SevenNet-l3i5 (machine-learned potential) run on cubic Ta3V5Mo4Os4 (P-43m, No. 215) finished: speed of sound (shear waves, polycrystal) = 1.911 km s⁻¹, Debye temperature from elastic constants = 261.1 K
MACE-MPA-0 (machine-learned potential) run on cubic Fe4Si3Ge (Im-3m, No. 229) finished: speed of sound (shear waves, polycrystal) = 4.232 km s⁻¹, Debye temperature from elastic constants = 642.5 K